Computed values

We ran DFT-r2SCAN on Ba2Sc2(B2O5)(BO3)2 (space group C2/c, #15) and found that its average on-site IFC (Ba) is 91 N/m, its average on-site IFC (Sc) is 263 N/m, its average on-site IFC (B) is 615 N/m and its average on-site IFC (O) is 323 N/m.